Calculated properties

harmonic transition-state theory on optB88-vdW//rev-vdW-DF2 predicts that the reaction Mo((CH3)3CN)2(N(CH3)2)2* → Mo(CH3C(CH2)(CH3)N)((CH3)3CN)(N(CH3)2)2* + H* on Mo(321) precovered with 7.8 O per nm² (periodic surface cell of 1.67 square nanometres) (remark: the same calculation in rev-vdW-DF2 missed its lab check on clean surfaces' barriers; the layer rearranges into a higher form than its reference, and a lower one may exist; it may split as it lands; may be too fast, as any rise to the separated fragments isn't counted) has a log10 of the forward rate constant in s⁻¹ (200 °C) of 5.2, a log10 of the forward rate constant in s⁻¹ (300 °C) of 6.6 and a log10 of the forward rate constant in s⁻¹ (400 °C) of 7.5.

harmonic transition-state theory on rev-vdW-DF2 predicts that the reaction Ir(CH2CHCHCH2)(Cp)* → Ir(CH2CHCCH2)(Cp)* + H* on Ir(211) precovered with 1.6 (Cp) per nm² (periodic surface cell of 1.82 square nanometres) (remark: this method missed its lab check on clean surfaces' barriers; may be too fast, as any rise to the separated fragments isn't counted) has a log10 of the forward rate constant in s⁻¹ (200 °C) of 4.2, a log10 of the forward rate constant in s⁻¹ (300 °C) of 5.7, a log10 of the forward rate constant in s⁻¹ (400 °C) of 6.7 and a log10 of the reaction probability per collision from the gas (300 °C, if the layer doesn't block it) of 0.0.